Simulation summary

| formula | symmetry | case | functional | remark | E$_f$ [eV per atom] | experiment |
|---|---|---|---|---|---|---|
| Li$_5$NCl$_2$ | #166 | - | r2SCAN+D3(BJ) | - | -1.34 | - |
| Zr$_2$HfCN$_2$ | #44 | - | DFT (LDA) | doubtful: it includes the strain energy of another functional's geometry | -1.98 | - |
| AlB$_3$N$_4$ | - | two-dimensional crystal | PBE+D3(BJ) | doubtful: it includes the strain energy of another functional's geometry | -0.88 | - |
| SiCO$_4$ | #20 | - | DFT-PBE | doubtful: it includes the strain energy of another functional's geometry | -1.77 | - |
| TiTa2MoSi8 | Pmm2 | - | PET-MAD-S 1.6 (machine-learned potential) | - | -0.33 | - |
| HfZr3Mn8 | P3m1 | - | PET-OMat-S (machine-learned potential) | - | -0.26 | - |
| bismuth bromide | #12 | - | PBE+D3(BJ) | - | -0.97 | BiBr3 (P21/c): formation enthalpy -276.1 kJ/mol (298 K) |
| YB$_2$C$_2$ | #127 | - | DFT (LDA) | - | -0.53 | - |